Calculated properties

## O-precovered Ru(0001) (0.25 ML, hcp sites, 2×2), O atom (bonded to S, and to Ru of the surface) of intact adsorbed SOCl2, adsorption density 0.99 nm⁻²
PBEsol ΔSCF on r2SCAN+rVV10 geometries results
remark: not checked against measurements; at best metastable, as a reacted form is lower
O 1s BE shift (after adding the work function of the surface without adsorbates, reference: O attached to S in SOCl2 vapor): -2.06 eV

## amorphous Al2O3 film on amorphous InGa3Zn2O8, O atom (bonded to 1 H at 1.00 Å and 2 Al at 1.78 to 1.86 Å; bonded to the added H; 1.9 Å into the amorphous Al2O3 from the interface) at an O vacancy with added 2 H (charge +4; 0.4 Å into the amorphous Al2O3 from the interface) in a stack
HSE06 ΔSCF results
remark: atoms' shifts narrowly missed their lab check; one small model of the interface; includes a wider rearrangement of the stack; an unsure alignment; the passivant doesn't stay bonded at the defect
O 1s core-level shift with respect to the mean binding energy in the interior of a-Al2O3 without the defect: 2.41 eV

## clean β-Si3N4(10-10) slab, O atom (bonded to C) of intact adsorbed CO, adsorption density 0.76 nm⁻²
PBEsol ΔSCF on r2SCAN+rVV10 geometries results
remark: not checked against measurements; a bond of the surface opens; less sure, as electrons probably drifted into a level that the hole pulls down
E_B(O 1s) − E_B(O 1s, O bonded to C in CO gas): -5.66 eV

## amorphous oxide with a metal composition of In:Ga:Zn = 2:1:1, O atom (of a hydroxyl; neighbours Ga at 1.88 Å (which has 4 O), Ga at 1.92 Å (5 O); H at 0.981 Å; 0.98 Å from the defect) at interstitial H (charge +1; as a hydroxyl; nearest metals Ga at 2.4 Å, Ga at 2.6 Å, Ga at 2.8 Å, In at 3.1 Å and Zn at 3.1 Å)
LAK ΔSCF on r2SCAN geometries results
remark: a learned potential made the glass; without the cell's charged background, about 0.2 eV higher per unit of positive charge
O 1s core-level binding energy shift relative to the O average in the defect-free film: 2.31 eV

## amorphous Ga-Zn mixed oxide with a molar Ga-to-Zn ratio of 1:1, O atom (of a hydroxyl; neighbours Zn at 1.94 Å (which has 4 O), Zn at 2.08 Å (4 O), Zn at 2.20 Å (4 O); H at 0.968 Å; 0.97 Å from the defect) at interstitial H (charge +1; as a hydroxyl; nearest metals Zn at 2.3 Å, Zn at 2.4 Å, Zn at 2.4 Å, Zn at 2.6 Å and Ga at 3.6 Å)
r2SCAN ΔSCF results
remark: a learned potential made the glass; without the cell's charged background, about 0.2 eV higher per unit of positive charge
O 1s core-level binding energy shift relative to the O average in the defect-free film: 1.70 eV

## θ-TaN(0001), with a full layer of NH in the places of the next N, O atom (in ClMoO2; bonded to Mo; accepting 2 H bonds from N; one of 2 alike) of the adsorbed product of the step N-H* + MoO2Cl2 → N-MoO2Cl* + HCl, adsorption density 1.12 nm⁻²
PBEsol ΔSCF on r2SCAN+rVV10 geometries results
remark: not checked against measurements; an idealized termination; the program warned about the relaxation's electronic state; the slab is probably too thin, so it may be 0.4 eV off; the product may have lower forms
O 1s BE shift (after adding the work function of the surface without adsorbates, reference: O attached to Mo in MoO2Cl2 vapor): -5.56 eV

## fluorinated bixbyite Y2O3(111), with 3.1 bridging F per nm², O atom (in C5H7O2; bonded to C, and to Y of the surface) of reacted acetylacetone (enol) (split into C5H7O2 (on Y) and H (on O)), coverage 0.52 per nm²
r2SCAN ΔSCF on r2SCAN+rVV10 geometries results
remark: not checked against measurements; other products may be lower
O 1s XPS chemical shift from O bound to C in gas-phase acetylacetone (Hacac): -0.96 eV
initial-state part of the O 1s shift (relative to O bonded to C in gaseous Hacac): 0.23 eV
final-state (screening) contribution to the O 1s core-level binding-energy shift relative to O bonded to C in gaseous Hacac: -1.19 eV

## a-SiO2 between two W(110) contacts (1.8 extra O/nm²), O atom (bonded to 1 Si at 1.64 Å and 2 W at 2.07 to 2.20 Å; 2.5 Å from the defect's centre; 1.6 Å into the amorphous SiO2 from the electrode's outer plane) at a W vacancy (in the electrode's outer plane) in a stack
r2SCAN ΔSCF results
remark: atoms' shifts narrowly missed their lab check; one small model of the interface; the stack has a lower, rebuilt form; the shift's zero is unsure by a few tenths of an eV
shift in the oxygen 1s core-electron binding energy from its mean between 3 and 5.5 Å from the metal in defect-free amorphous SiO2: -1.18 eV

## amorphous Al2O3 film on amorphous InGaZn4O7, O atom (bonded to 1 H at 0.96 Å, 2 Zn at 1.96 to 2.07 Å and 1 In at 2.21 Å; bonded to the added H; 2.9 Å into the amorphous InGaZn4O7 from the interface) at Mg on Zn's site with added H (charge +1; 2.2 Å into the amorphous InGaZn4O7 from the interface) in a stack
HSE06 ΔSCF results
remark: atoms' shifts narrowly missed their lab check; one small model of the interface
O 1s core-level shift relative to the same atom in the defect-free structure: 2.31 eV

## amorphous oxide with a metal composition of In:Ga:Zn = 1:1:4, O atom (neighbours Ga at 1.89 Å (which has 4 O), Zn at 1.97 Å (4 O), Zn at 2.06 Å (4 O), Zn at 2.08 Å (3 O); 2.61 Å from the defect) at an O vacancy holding one H (charge -1; as H on metal; the missing O was bonded to 2 Ga and 2 Zn; nearest metals Zn at 1.3 Å, Ga at 1.9 Å, Ga at 2.4 Å, Zn at 2.5 Å and Zn at 2.9 Å)
HSE06 ΔSCF on r2SCAN geometries results
remark: not checked against measurements; a learned potential made the glass; metals trap two of the electrons, and in HSE06 such forms are almost never as stable as charge +1; without the cell's charged background, about 0.2 eV higher per unit of positive charge
O 1s core-level binding energy shift relative to the O average in the defect-free film: 0.68 eV

## amorphous In-Ga-Zn oxide (In:Ga:Zn = 3:2:1), O atom (neighbours Ga at 1.84 Å (which has 4 O), Ga at 1.92 Å (5 O), In at 2.08 Å (6 O)), defect-free, quenched sample 3
HSE06 ΔSCF on r2SCAN geometries results
remark: not checked against measurements; a learned potential made the glass
O 1s core-level binding energy shift relative to the O average in the defect-free film: -0.28 eV

## amorphous ZrO2 film on amorphous Al2O3, O atom (bonded to 3 Zr at 2.06 to 2.15 Å; 2.4 Å from the defect's centre; 1.2 Å into the amorphous ZrO2 from the interface) at an O vacancy (charge 0; 0.9 Å into the amorphous Al2O3 from the interface) in a stack
PBEsol ΔSCF on HSE06 geometries results
remark: atoms' shifts narrowly missed their lab check; one small model of the interface; includes a wider rearrangement of the stack
O 1s core-level shift with respect to the mean binding energy in the interior of a-ZrO2 without the defect: 0.01 eV
O 1s core-level shift in the initial-state approximation, relative to the average for atoms inside the amorphous ZrO2 in the absence of the defect: 0.00 eV
core-hole screening part of the oxygen 1s XPS peak shift from the mean position inside the defect-free amorphous ZrO2 layer: 0.01 eV